{"compound": "Cu₄VO₄", "space_group": "Immm", "method": "HSE06 hybrid DFT", "computed band gap [eV]": 1.70}